Simulation summary

According to HSE06-D3(BJ)//r2SCAN+rVV10, the reaction Zr-O-H* + TiCl4 → Zr-O-TiCl3* + HCl (next cycle's ligand exchange; following O-H* + ZrCl4 → O-ZrCl3* + HCl and then O-ZrCl3* + H2O → O-ZrCl2(OH)* + HCl and then O-ZrCl2(OH)* + H2O → O-ZrCl(OH)2* + HCl and then O-ZrCl(OH)2* + H2O → O-Zr(OH)3* + HCl; the grafted Zr is bonded to one O and one OH of the surface) on α-cristobalite SiO2(101) with 4.9 single silanols per nm² (1.63 nm² cell) (remark: not checked against measurements) has a reactant adsorption energy (negative if bound) of -1.56 eV and a net energy change from isolated reactants to isolated products at the most favorable site examined of -0.56 eV.